First-principles data

K₂CuVTe₄ (001) (Fddd, No. 70)
functional: r2SCAN+rVV10
surface energy: 0.17 J/m²